Calculated properties

formula  symmetry  system  theory  remark  result
CsCl2(100)  I4/mmm  film 9.4 angstroms in thickness  DFT-LDA  -  electron affinity 3.68 eV
RhZrHf2  P4/mmm  -  r2SCAN meta-GGA  -  lattice constant a 3.278 Å; lattice constant c 7.356 Å
CdLiCsTe2  I-4m2  rubidium-on-cesium substitution, 1 out of 9  DFT-LDA  doubtful: it includes the strain energy of another functional's geometry  substitution energy 0.28 eV
SiSSe  P21/c  2D slab, 2-layer  rVV10  -  electron affinity 3.56 eV
GaInSe3  Cmc21  2D slab, thickness 1 layer  HSE06+D3(BJ)  doubtful: it includes the strain energy of another functional's geometry  formation energy -0.59 eV per atom
Ga2SrO4  Ama2  neutral oxygen vacancy (site 1 of 3), supercell size: 42 atoms  HSE06 hybrid DFT  -  mean outward shift of the defect site's first shell of neighbours -0.299 Å; largest shift of a host atom 0.346 Å
Sn3VS3Se5  Pm  2D slab, thickness 1 layer  rVV10  -  magnetic moment 0.06 μB per atom
LaPtAuSi2  P4/nmm  (100) surface, 12.9 Å film  SCAN+rVV10  doubtful: it includes the strain energy of another functional's geometry  surface energy 1.62 J/m²
Zr4CSb2As(11-20)  P-3m1  film 7.2 angstroms in thickness  HSE06 hybrid DFT  -  work function 4.07 eV
HgNaCsF6  P312  neutral oxygen at an interstitial site, supercell size: 27 atoms  r2SCAN meta-GGA  -  density of states within about 0.4 eV of the Fermi level 0.397 states/eV per atom
ordered CdSe0.5Te0.5(110)  Pmc21  film 11.5 angstroms in thickness  BLYP  -  electron affinity 4.08 eV
CsSr2O6I  R3  -  r2SCAN meta-GGA  -  volume 18.1 Å³ per atom
ZnWNb14  P4/mmm  neutral niobium vacancy (site 1 of 5), supercell size: 32 atoms  HISS  -  density of states within about 0.4 eV of the Fermi level 0.873 states/eV per atom
Mn2YGe2  I4/mmm  neutral yttrium self-interstitial, 25-atom cell, μ_i = μ_i(pure element)  rSCAN  doubtful: it includes the strain energy of another functional's geometry  formation energy 4.47 eV
ordered BiSe1.75S0.25  Cm  -  rev-vdW-DF2  doubtful  electron effective mass 0.22 electron masses
SnLaMg  P4/nmm  neutral lanthanum vacancy, 24-atom cell, μ_i = μ_i(pure element)  HSE06 hybrid DFT  doubtful: it includes the strain energy of another functional's geometry  formation energy 2.45 eV
La2Ca3  R-3m  neutral hydrogen at an interstitial site, in the calcium-rich limit, using a cell of 35 atoms  DFT (PBEsol)  -  formation energy -0.78 eV
BiFeO4  I41md  neutral bismuth vacancy, 36-atom cell, μ_i = μ_i(pure element)  r2SCAN meta-GGA  doubtful: two programs disagree under PBEsol  formation energy 5.76 eV
Nb2Cu3O8  P-1  lutetium-on-niobium substitution, 1 out of 4  r2SCAN meta-GGA  not the ground state; doubtful: two programs disagree under PBEsol  net spin moment of the cell 4 μB
AlTi2HfN(110)  Cmcm  film 8.9 angstroms in thickness  r2SCAN+SOC  -  work function 3.47 eV
RhBiBr6  C2  2D slab, 3-layer  DFT-LDA  -  ionization energy 6.34 eV
D03 Fe3Ge  -  -  PBEsol+DMFT  -  largest lasting moment of a d shell in the paramagnet 2.351 μB; largest instantaneous moment of a d shell 2.607 μB
PtRu(110)  P4/mmm  film 11.4 angstroms in thickness  DFT (PBEsol)  -  surface energy 2.79 J/m²
Sc3VIr12  Im-3m  -  PET-OMat-S (machine-learned potential)  -  shear modulus (Hill average) 122.9 GPa; Young's modulus (Hill average) 313.4 GPa; highest zone-centre vibration of the computed cell 266.1 cm⁻¹; energy of mixing from VIr3 and ScIr3 in the Pm-3m structure -2.559 meV/atom; Poisson's ratio (Hill average) 0.275; longitudinal speed of sound in a polycrystal 4.797 km/s
VZr2Se6  R-3  2D slab, 2-layer  r2SCAN+D3(BJ)  -  mean distance to the nearest neighbour 2.576 Å; height between the outermost atoms 9.262 Å; mean spacing of the layers 6.145 Å
SrZn3Ga2  P6/mmm  neutral O interstitial, 36-atom cell, from the pure elements  optPBE-vdW  doubtful: it includes the strain energy of another functional's geometry  formation energy -2.99 eV
AgPdO2  P2/m  neutral palladium vacancy (4-fold site), 24-atom cell, μ_i = μ_i(pure element)  r2SCAN meta-GGA  -  formation energy 2.90 eV
NiIr2(001)  Pnma  film 15.8 angstroms in thickness  HSE06 hybrid DFT  -  calculated band gap 0.00 eV
Ir7NiSn3Ge  Cm  -  HSE06 hybrid DFT  -  calculated band gap 0.00 eV
Ti4SnTe8  F-43m  (001) surface, 5.6 Å film  HSEsol  doubtful: this k-mesh is coarse for a metal  electron affinity 4.75 eV
InAu2Mg7  I4/mmm  neutral magnesium on the gold site, supercell size: 50 atoms  HSE06 hybrid DFT  -  density of states within about 0.4 eV of the Fermi level 0.336 states/eV per atom
ScSbO4  I41md  Sn substituting for Sb, 1 in 4  DFT (PBEsol)  -  calculated widest gap near the Fermi level 1.471 eV; calculated gap between filled and empty levels 0.000 eV